formula	symmetry	system	method	remark	result
AlH3(N(CH3)3) adsorbed on Al/Rh-terminated RhAl(110) precovered with 15.8 Al per nm²	-	1.01 nm² cell	RPBE//rev-vdW-DF2	the same calculation in rev-vdW-DF2 missed its lab check on clean surfaces; the surface itself rearranges; an adsorbed state may be short-lived	adsorption energy (negative if bound) -0.48 eV
amorphous In-Ga oxide (In:Ga = 1:5)	-	Ga atom (with a share of the trapped electrons; neighbours O at 1.86, 1.91 and 1.96 Å; nearest metal Ga at 2.42 Å; 1.7 Å from the defect) at an O vacancy (charge 0; the missing O was bonded to 3 Ga; nearest metals Ga at 1.7 Å, Ga at 2.2 Å, Ga at 2.2 Å, Ga at 3.4 Å and Ga at 3.5 Å)	HSE06 ΔSCF on r2SCAN geometries	not checked against measurements; a learned potential made the glass; includes a lasting rearrangement of the glass	core-level Ga 2p binding-energy shift (relative to its element's mean in the defect-free film) -0.27 eV
tetragonal rutile tin dioxide	-	indium–indium complex (In_Sn–In_Sn), charge +1, spin 3/2, about C1 symmetry, nucleus: In with 6 O at 2.07 to 2.30 Å, part of the defect, 2.29 Å from the atom with the most spin	r2SCAN on HSE06 geometries	a lower, rearranged state exists; a state with opposed spins is lower; the ground state is unsure; the isotropic part lacks core polarization	isotropic ¹¹⁵In hyperfine coupling a -36.9 MHz; axial ¹¹⁵In hyperfine coupling b (A∥ = a + 2b) -0.67 MHz
Ru2Al3	I4/mmm, #139	Ar_i diffusion	DFT (r2SCAN)	not checked against measurements; the small cell strains the interstitial, raising its energy; the small cell strains the saddle, raising its energy; a lower path may have been missed	migration barrier for diffusion within the (001) plane (without zero-point energy) 0.73 eV; migration barrier for diffusion within the (001) plane (with zero-point energy) 0.73 eV
rutile GeO2	P42/mnm	vanadium (V, which isn't a vacancy) on Ge's site, net spin 1 μB at charge 0 and 2 μB at charge -1	DFT (r2SCAN)	such barriers missed their lab check, and real ones can be far lower	classical capture barrier from the configuration-coordinate curves (electron capture at charge 0) 0.07 eV; Marcus capture barrier (electron capture at charge 0) 0.07 eV; classical capture barrier from the configuration-coordinate curves (hole capture at charge -1) 0.63 eV; Marcus capture barrier (hole capture at charge -1) 0.61 eV
HfO2 in the polar orthorhombic (Pca2₁) phase with anion-site N (3.12%) and compensating vacancies on 1.56% of the O sites	-	in-plane lattice fixed to that of the (111)-oriented polar phase under 0% biaxial strain, own lowest-energy orientation, Hf32O61N2 supercell	r2SCAN+rVV10	-	volume per cation site 33.26 Å³; mean in-plane stress (positive if tensile) 0.5 GPa
Ge(110) with a monolayer of F (one on each outermost Ge atom)	-	etch step (*Ge)GeF3 + *Ge-F → *Ge + *Ge + GeF4(g) (GeF4 leaving, with a neighbour's F; once the site has reacted with 2 F2), in-plane cell area of 1.36 nm²	HSE06-D3(BJ)//r2SCAN+rVV10 with a ωB97M-V cluster correction	r2SCAN+rVV10 missed its lab check on barriers	activation barrier 1.11 eV
amorphous Ga-Zn oxide (Ga:Zn = 1:2)	-	Zn atom (bonded to 4 O; 3.60 Å from the defect) at an O vacancy with one H 2.4 Å away (charge -1; as H on metal; the missing O was bonded to 1 Ga and 3 Zn; the metals nearest to the vacant site are Zn at 1.6 Å, Ga at 1.8 Å, Zn at 2.0 Å, Zn at 2.5 Å and Zn at 3.5 Å)	DFT (r2SCAN)	such values missed their lab check; a learned potential made the glass; metals trap two of the electrons, and in HSE06 such forms are almost never as stable as charge +1	quadrupole coupling C_Q of ⁶⁷Zn 46.6 MHz; field-gradient asymmetry η 0.24
oxygen interstitial close to the amorphous HfO2/amorphous InGaZnO4 interface	-	4.5 Å inside a-InGaZnO4 from interface 2, coordinated by 2 O (q = +2) or by 1 In and 2 Zn (q = -2)	hybrid DFT (HSE06)	one site in one model	net spin moment (charge state +1) 1 μB; length of the O atom's shortest bond, to O (charge state +1) 1.298 Å; intrinsic atomic orbital (IAO) charge of the O atom (charge state +1) -0.22 e; largest Hirshfeld spin of one atom, on O (charge state +1) 0.52 μB
silicon	Fd-3m, #227	He interstitial at the interstitial-type Frank partial dislocation, Burgers vector 1/3⟨111⟩, line along ⟨110⟩, fault plane (111), core structure: 5/7 ring, with every atom fourfold, one defect per 15.4 Å of line	HSE06 on r2SCAN geometries	the same calculation in r2SCAN missed its lab check	binding energy to the dislocation (positive if they attract, charge 0) 0.37 eV
germanium nitride	P63/m, #176	β-Si3N4 type, [10-10] tension, other stress components relaxed	DFT (r2SCAN)	-	transverse strain (perpendicular to the load and to [0001], at 15% tensile strain) -6.7 %; transverse strain (perpendicular to the load and to [0001], at 17.5% tensile strain) -7.7 %; transverse strain (perpendicular to the load and to [0001], at 20% tensile strain) -8.7 %; transverse strain (perpendicular to the load and to [0001], at 22.5% tensile strain) -9.4 %
monoclinic hafnium oxide	P21/c, #14	interstitial copper atom, charge state +1	hybrid DFT (HSE06)	rough, as an atom is too loosely held to be harmonic	stretching force constant between Cu and Hf (the nearest Hf) 5.9 eV/Å²
NH2 on Ru(10-15) with 8.9 preadsorbed NH per nm²	-	A = 1.35 nm²	r2SCAN+rVV10//rev-vdW-DF2	the same calculation in rev-vdW-DF2 missed its lab check on clean surfaces	formation energy (against NH3(g) and H2(g)) -0.79 eV; change in adsorption energy from the clean surface (positive if weaker) 0.58 eV
Ru at the Σ3 (112)[1-10] symmetric tilt grain boundary in fcc Rh	-	1.41 solute atoms per nm²	DFT (PBEsol)	the same calculation in r2SCAN missed its lab check; the solute's site lies off the boundary plane	segregation energy from its most stable site in bulk Rh (negative if bound) (most stable site) -0.02 eV
ordered Sc0.125Al0.875N	Cm, #8	cadmium substituting for scandium, ordered alloy, chemical potentials referenced to the elemental phases	r2SCAN with HSE06 band edges	not checked against measurements	formation energy with Fermi level in mid gap 5.12 eV; most stable charge with Fermi level in mid gap -1 e
amorphous In-Ga-Zn oxide (In:Ga:Zn = 1:3:2)	-	O atom (neighbours Ga at 1.83 Å (which has 4 O), Zn at 1.97 Å (4 O), In at 2.10 Å (4 O); 3.11 Å from the defect) at an O vacancy holding one H (charge 0; as H on metal; the missing O was bonded to 1 In and 2 Ga; nearest metals Ga at 1.8 Å, Ga at 2.0 Å, In at 2.4 Å, Zn at 3.3 Å and In at 3.6 Å)	DFT (r2SCAN)	not checked against measurements; a learned potential made the glass; this form is never the stable one in HSE06	isotropic ¹⁷O hyperfine coupling -69.3 MHz; principal ¹⁷O hyperfine value (smallest in size) -57.0 MHz; principal ¹⁷O hyperfine value (middle in size) -57.1 MHz; principal ¹⁷O hyperfine value (largest in size) -93.8 MHz
amorphous Ga-Zn-O with Ga:Zn = 2:1	-	Ga atom (with a share of the trapped electrons; neighbours O at 1.91, 1.91, 2.04 and 2.28 Å; nearest metal Ga at 2.46 Å; 4.2 Å from the defect) at interstitial H (charge -1; as a hydroxyl; nearest metals Zn at 2.4 Å, Ga at 2.4 Å, Ga at 2.4 Å, Zn at 2.5 Å and Ga at 2.6 Å)	DFT (r2SCAN)	not checked against measurements; a learned potential made the glass; metals trap two of the electrons; includes a lasting rearrangement of the glass; without the cell's charged background, about 0.2 eV higher per unit of positive charge; with the core hole its sign may differ	initial-state Ga 1s binding-energy shift (relative to its element's mean in the defect-free film) -0.13 eV; initial-state Ga 1s binding-energy shift (relative to the same atom without the defect) 0.17 eV
4H-silicon carbide	-	magnesium–fluorine complex (Mg_Si–F_i), 4H polytype, charge 0, spin 1/2, on the quasi-cubic site of Si, about Cs symmetry, nucleus: Si with 4 C at 1.86 to 1.93 Å and 1 Mg at 2.64 Å, 1.86 Å from the atom with the most spin	DD-PBE0 on HSE06 geometries	-	net spin on the atom (in its Voronoi cell) 0.013 electrons
monoclinic ZrO2	P21/c	Sr on Zr's site next to Ta on Zr's site, charge -2, spin 1/2, about C1 symmetry, nucleus: Zr with 7 O at 2.06 to 2.27 Å, 3.42 Å from the atom with the most spin	PBEsol on HSE06 geometries	hardly checked against measurements for such a metal; the isotropic part lacks core polarization	axial ⁹¹Zr hyperfine coupling b (A∥ = a + 2b) 0.73 MHz
W-site Sn in amorphous W64B20N16	-	arithmetic mean over sites	RPBE on r2SCAN geometries	not checked against measurements; a learned potential made the glass; only 2 sites gave a value; sites were chosen for an easy hop of the host's atom	binding energy to a neighbouring W vacancy (positive if they attract) 0.93 eV; barrier to hop into a neighbouring W vacancy 0.12 eV; activation energy of the vacancy hop relative to W's own (barrier difference less binding) -1.52 eV
AlCl3 adsorbed on Al/Sc-terminated Al3Sc(111) precovered with 8.6 Cl per nm²	-	1.16 nm² cell	rev-vdW-DF2	this method missed its lab check on clean surfaces; an adsorbed state may be short-lived	adsorption energy (negative if bound) -0.36 eV
one N2 molecule on free-standing pristine graphene	-	-	r2SCAN+rVV10	r2SCAN+rVV10 missed its lab check on the few such cases measured; bonds of the sheet break open; the gas bonds to the opening on its way, and may stay there	energy relative to the free gas (at the transition state for passing through) 7.74 eV; barrier to pass through the sheet from its physisorption well 7.87 eV
the reactant complex of the gas-phase protolysis ScCl3 + CH3CH2OH → Sc(CH3CH2O)Cl2 + HCl	-	singlet	PBE0-D3(BJ)//ωB97X-D3(BJ)	not checked against measurements	enthalpy at 298 K relative to the separated reactants -141.8 kJ/mol
YAl3N4	Cm, #8	bromine substituting for nitrogen, atomically ordered alloy, substitution at the 2a Wyckoff site, 4 neighbouring Al atoms, average site–Al distance 2.02 Å	DD-RSH-CAM	a further charge may be stable; a lower state may be missing	highest stable charge 2 e; lowest stable charge 0.00 e
P42/mnm SnO2 containing 5.7×10²⁰ S atoms/cm³ in place of 1.04% of the O atoms	-	q = 0 dopants in a periodic supercell, undoped-host r2SCAN lattice parameters, site symmetry C_s, scalar-relativistic	TASK on r2SCAN geometries	the same calculation in HSE06 missed its lab check; another form is close in energy, and other methods may prefer it; other states lie between the host-like edges	calculated change in the band gap on doping (between the host-like band edges) 0.099 eV
amorphous HfOF2	-	reaction Hf(NMe2)3* + F* → Hf vacancy + HfF(NMe2)3(g) at a top Hf atom (originally bonded to 6 F), cell area 1.39 nm²	rev-vdW-DF2//r2SCAN+rVV10	not checked against measurements; one site of one small amorphous model	desorption energy of the etch product 2.75 eV
pristine Si0.5Ge0.5(100) with buckled dimers in a p(2×2) arrangement	-	surface Si atom (bonded to 3 Ge, and to C of the adsorbate; 0.4 Å below the adsorbate-free surface's top heavy atom) beside reacted GaMe3 (split into C2H6Ga (on Ge) and CH3 (on Si)), coverage = 0.82/nm2	r2SCAN on r2SCAN+rVV10 geometries	one random arrangement of the alloy; other products may be lower	Bader charge of Si (ground state) 1.05 e; Bader charge of Si (with the core hole, counting its charge) 0.02 e
aqueous Si-Ge scission with the HF/H3O⁺ pair as the etchant (SiH(GeH3)2-GeH3 cluster for SiGe)	-	3 more waters included explicitly, 1 mol dm⁻³ etchant with its components already associated, proceeds directly with no adduct	LC-ωPBE-D3(BJ)/SMD//B3LYP-D4	this method missed its lab check	Gibbs energy of the reactant complex relative to the separated reactants (25 °C) 29.3 kJ/mol; Gibbs energy of the transition state relative to the separated reactants (Si-F forms, Si-Ge breaks and 3 H transfers, 25 °C) 151.6 kJ/mol; Gibbs energy of the product complex relative to the separated reactants (25 °C) -24.7 kJ/mol
amorphous HfO2 on an amorphous SiO2 substrate	-	interstitial O (charge -2; 1.4 Å into the amorphous SiO2 from the interface; nearest its centre are O at 0.0 Å, Si at 1.6 Å and Hf at 2.0 Å) in a stack	PBEsol on HSE06 geometries	atoms' shifts narrowly missed their lab check; one small model of the interface; includes a wider rearrangement of the stack; a lower structure may be missing	initial-state Si 2p binding-energy shift caused by the defect (one atom 1.6 Å from the defect's centre) -0.52 eV; initial-state Hf 4f binding-energy shift caused by the defect (one atom 2.0 Å from the defect's centre) -0.61 eV; initial-state O 1s binding-energy shift caused by the defect (one atom 2.6 Å from the defect's centre, the lower in value of 2 sorts there) -0.57 eV; initial-state O 1s binding-energy shift caused by the defect (one atom 2.6 Å from the defect's centre, the higher in value of 2 sorts there) -0.51 eV; initial-state O 1s binding-energy shift caused by the defect (one atom 2.7 Å from the defect's centre) -0.04 eV; initial-state O 1s binding-energy shift caused by the defect (one atom 2.8 Å from the defect's centre) -0.87 eV
amorphous In2O3	-	In atom (bonded to 6 O; 2.73 Å from the defect) (the lower in coupling of 2 such) at interstitial H (charge -1; as a hydroxyl; nearest metals In at 2.6 Å, In at 2.7 Å, In at 2.7 Å, In at 2.7 Å and In at 2.9 Å)	LAK on r2SCAN geometries	such values missed their lab check, which had only other elements; a learned potential made the glass; it may ionize in a larger cell; metals trap two of the electrons, and in HSE06 such forms are almost never as stable as charge +1	quadrupole coupling C_Q of ¹¹⁵In 130 MHz
aqueous-phase scission of the silicon–germanium bond in Si(OH)F2-GeH3 (a molecular model for SiGe) by HF	-	3 added explicit waters, c(etchant) = 1 mol/L, along the associative path	LC-ωPBE-D3(BJ)/SMD//B3LYP-D4	this method missed its lab check; the change with temperature is unreliable; ωB97M-V's barriers for Ge and SiGe are far above those from measured etch rates	log10 of the Eyring rate per bond in s⁻¹ (80 °C, 1 mol/L of etchant) -2.6
amorphous Ga-Zn-O with Ga:Zn = 1:1	-	Ga atom (bonded to 4 O; 3.47 Å from the defect) at an O vacancy holding one H (charge -1; as H on metal; the missing O was bonded to 2 Ga and 1 Zn; nearest metals Ga at 1.2 Å, Ga at 1.7 Å, Zn at 2.7 Å, Ga at 3.5 Å and Zn at 3.6 Å)	DFT (r2SCAN)	such values missed their lab check; a learned potential made the glass; metals trap two of the electrons	quadrupole coupling C_Q of ⁷¹Ga -19.2 MHz; field-gradient asymmetry η 0.45